{"compound": "La2 Sc1 Y1", "space_group": "I4̄m2, No. 119", "method": "HSE06", "ΔEf [eV/atom]": 0.1}
{"compound": "La1 Si2 Y1", "space_group": "Amm2, No. 38", "method": "PET-OMat-S (machine-learned potential)", "Hill-averaged shear modulus GH [GPa]": 47.03, "Hill-averaged Young's modulus [GPa]": 117.1, "Hill-averaged Poisson ratio": 0.245, "polycrystalline longitudinal sound velocity [km s⁻¹]": 5.306, "shear sound speed (polycrystalline) [km s⁻¹]": 3.083, "θD^el [K]": 353.9}
{"compound": "Ag1 Cu2 Sn1", "space_group": "I4̄m2, No. 119", "system": "lattice fixed to that of AgCu₂Al", "method": "PBEsol", "density of states within about 0.2 eV of the Fermi energy [states/eV per atom]": 0.238, "average vF [10⁵ m/s]": 10.51, "free-carrier plasma energy averaged over all directions [eV]": 7.937, "Drude ħω_p (ab-plane component) [eV]": 7.973, "intraband plasma frequency ωp (E ∥ c) [eV]": 7.864, "⟨ρλ⟩ (orientational average) [10⁻¹⁶ Ω m²]": 9.576}
{"compound": "CoBiS", "space_group": "Pmn21", "system": "+1.5% biaxial strain in the (010) plane", "method": "r2SCAN+SOC", "computed band gap [eV]": 0.0}
{"compound": "Ba5 Ca1 Mg3 Sr3", "space_group": "Cmm2, No. 35", "method": "PBEsol", "mean atomic volume [A^3/atom]": 46}
{"compound": "Al1 Ti3 W2", "space_group": "P4/mmm, No. 123", "method": "PBEsol", "product of resistivity and electron mean free path in the ab plane [10⁻¹⁶ Ω m²]": 5.789, "ρ0 × λ (∥ c) [10⁻¹⁶ Ω m²]": 32.00, "Hill-averaged Poisson ratio": 0.331, "polycrystalline longitudinal sound velocity [km s⁻¹]": 5.117, "shear sound speed (polycrystalline) [km s⁻¹]": 2.574, "θD^el [K]": 343.1}
{"compound": "H1 Mg1 Na2 Sb1", "space_group": "P4/mmm, No. 123", "method": "vdW-DF2", "ΔEf [eV/atom]": -0.3}
{"compound": "La1 Mg1 Ni2 P2", "space_group": "P3̄m1, No. 164", "method": "vdW-DF-C09", "density of states within about 0.2 eV of the Fermi energy [states/eV per atom]": 0.467}
{"compound": "Br2 Ca1 Sr1", "space_group": "R3̄m, No. 166", "system": "[11̄00] axis strained uniaxially by -3%", "method": "PET-OMat-S (machine-learned potential)", "mean atomic volume [A^3/atom]": 42}
{"compound": "Cd2 Cu1 Pt3", "space_group": "P3̄m1, No. 164", "method": "HSEsol", "computed band gap [eV]": 0.0}
{"compound": "Bi1 Ga1 O6 Se1", "space_group": "P312, No. 149", "method": "HLE17", "harmonic average of the effective mass of holes over crystal directions [m₀]": 0.672}
{"compound": "Cs1 Mg1 Sb1", "space_group": "P4/nmm, No. 129", "method": "r²SCAN", "average electron effective mass [m₀]": 0.31}